formula & space group & system & method & remark & result \\
\hline
bixbyite In2O3 & Ia-3, cubic & silicon-nitrogen pair (Si_In–N_O), charge +3, spin 1/2, on the In site with 6 O at a mean 2.19 Å, about C1 symmetry, nucleus: O with 1 N at 1.36 Å and 2 In at 2.31 to 2.35 Å, 1.36 Å from the atom with the most spin & r2SCAN on HSE06 geometries & - & electric quadrupole interaction constant eQV_zz/h of O-17 -11.4 MHz; integrated spin magnetization in the atom's Voronoi volume 0.197 electrons \\
monoclinic HfO2 & P21/c & In on Hf's site next to a vacancy of O, charge 0, spin 1/2, on the O site with 3 Hf at a mean 2.08 Å, about C1 symmetry, nucleus: O with 3 Hf at 2.10 to 2.21 Å and 1 In at 2.29 Å, 2.29 Å from the atom with the most spin & r2SCAN on HSE06 geometries & this charge is never the stable one & electric quadrupole interaction constant eQV_zz/h of O-17 -1.49 MHz; integrated spin magnetization in the atom's Voronoi volume 0.028 electrons \\
antiferrodistortive SrTiO3 & - & aluminum on the titanium site (Al_Ti), charge 0, spin 1/2, about C1 symmetry, nucleus: O with 1 Al at 1.91 Å, 1 Ti at 1.91 Å and 3 Sr at 2.74 to 2.78 Å, 2.62 Å from the atom with the most spin & r2SCAN on HSE06 geometries & this charge is never the stable one; some of the distortion may be the host's own; the sign means little, as η is near 1 & electric quadrupole interaction constant eQV_zz/h of O-17 1.60 MHz \\
α-Al2O3 & R-3c, rhombohedral & vacancy-germanium pair (V_Al–Ge_Al), charge 0, spin 1, about C1 symmetry, nucleus: O with 4 Al at 1.86 to 2.04 Å, 2.3 Å from the atom with the most spin, mean of 2 alike & r2SCAN on HSE06 geometries & the ground state is unsure & electric quadrupole interaction constant eQV_zz/h of O-17 3.16 MHz; integrated spin magnetization in the atom's Voronoi volume 0.135 electrons \\
wurtzite ZnO & P6_3mc, hexagonal & vacancy-fluorine pair (V_Zn–F_O), charge +1, spin 1, about Cs symmetry, nucleus: O with 3 Zn at 1.90 Å, 3.43 Å from the atom with the most spin & r2SCAN on HSE06 geometries & - & electric quadrupole interaction constant eQV_zz/h of O-17 1.83 MHz; integrated spin magnetization in the atom's Voronoi volume 0.140 electrons \\
alpha-quartz SiO2 & P3221 & vacancy of O next to interstitial H, charge 0, spin 1/2, about C1 symmetry, nucleus: O with 2 Si at 1.61 Å, 3.85 Å from the atom with the most spin & r2SCAN on HSE06 geometries & this charge is never the stable one & electric quadrupole interaction constant eQV_zz/h of O-17 -5.09 MHz; integrated spin magnetization in the atom's Voronoi volume 0.007 electrons \\
InGaZnO4 & P2/m, monoclinic & nitrogen-fluorine pair (N_O–F_O), Ga and Zn ordered in rows, charge +1, spin 1/2, on the O site with 2 Ga and 2 Zn at a mean 2.03 Å and the O site with 3 In and 1 Zn at a mean 2.12 Å, about Cs symmetry, nucleus: O with 1 Ga at 1.96 Å and 3 In at 2.19 to 2.24 Å, 2.81 Å from the atom with the most spin, mean of 2 alike & r2SCAN on HSE06 geometries & - & electric quadrupole interaction constant eQV_zz/h of O-17 -1.31 MHz; integrated spin magnetization in the atom's Voronoi volume 0.028 electrons \\
β-Ga2O3 & C2/m, monoclinic & manganese on the gallium site (Mn_Ga), charge +1, spin 3/2, on the Ga site with 6 O at a mean 2.00 Å, about Cs symmetry, nucleus: O with 3 Ga at 1.89 to 2.13 Å and 1 Mn at 1.92 Å, 1.92 Å from the atom with the most spin & DD-PBE0 on HSE06 geometries & the sign means little, as η is near 1 & electric quadrupole interaction constant eQV_zz/h of O-17 2.92 MHz \\
MgO & Fm-3m & vacancy of O, charge +1, spin 1/2, about Oh symmetry, nucleus: O with 6 Mg at 2.09 to 2.11 Å, 4.65 Å from the atom with the most spin, mean of 12 alike & r2SCAN on HSE06 geometries & - & electric quadrupole interaction constant eQV_zz/h of O-17 -0.07 MHz; integrated spin magnetization in the atom's Voronoi volume 0.001 electrons \\
baddeleyite (ZrO2) & - & germanium on the zirconium site (Ge_Zr), charge -1, spin 1/2, about C1 symmetry, nucleus: O with 3 Zr at 2.10 to 2.20 Å, 2.47 Å from the atom with the most spin & r2SCAN on HSE06 geometries & this charge is never the stable one & electric quadrupole interaction constant eQV_zz/h of O-17 -0.86 MHz; integrated spin magnetization in the atom's Voronoi volume 0.057 electrons \\
HfZrO4 & Pc & vacancy of O next to a vacancy of O, polar orthorhombic phase, Hf and Zr in alternate (001) planes, charge -1, spin 1/2, on the O site with 2 Hf and 2 Zr at a mean 2.19 Å and the O site with 2 Hf and 2 Zr at a mean 2.19 Å, about C1 symmetry, nucleus: O with 2 Zr at 2.02 to 2.19 Å and 1 Hf at 2.09 Å, 3.6 Å from the atom with the most spin & r2SCAN on HSE06 geometries & this charge is never the stable one & electric quadrupole interaction constant eQV_zz/h of O-17 1.52 MHz; integrated spin magnetization in the atom's Voronoi volume 0.027 electrons \\
hexagonal GeO2 & - & vacancy on the germanium sublattice (V_Ge), charge -1, spin 1/2, about C1 symmetry, nucleus: O with 2 Ge at 1.74 to 1.75 Å, 2.87 Å from the atom with the most spin & r2SCAN on HSE06 geometries & this charge is never the stable one & electric quadrupole interaction constant eQV_zz/h of O-17 -7.34 MHz; integrated spin magnetization in the atom's Voronoi volume 0.021 electrons \\
HfSiO4 & I41/amd & N on O's site next to interstitial H, charge +1, spin 1/2, about C1 symmetry, nucleus: O with 1 Si at 1.64 Å and 2 Hf at 2.14 to 2.29 Å, 2.64 Å from the atom with the most spin & r2SCAN on HSE06 geometries & this charge is never the stable one & electric quadrupole interaction constant eQV_zz/h of O-17 3.18 MHz; integrated spin magnetization in the atom's Voronoi volume 0.027 electrons \\
rutile TiO2 & P4_2/mnm, tetragonal & iron on the titanium site (Fe_Ti), charge +2, spin 2, about Cs symmetry, nucleus: O with 1 Fe at 1.76 Å and 2 Ti at 2.08 to 2.18 Å, 1.76 Å from the atom with the most spin, mean of 2 alike & r2SCAN on HSE06 geometries & - & electric quadrupole interaction constant eQV_zz/h of O-17 -4.47 MHz; integrated spin magnetization in the atom's Voronoi volume 0.282 electrons \\
cubic Y2O3 & - & oxygen divacancy (V_O–V_O), charge -1, spin 1/2, about C2 symmetry, nucleus: O with 4 Y at 2.22 to 2.34 Å, 2.34 Å from the atom with the most spin, mean of 2 alike & r2SCAN on HSE06 geometries & - & electric quadrupole interaction constant eQV_zz/h of O-17 -1.13 MHz; integrated spin magnetization in the atom's Voronoi volume 0.054 electrons \\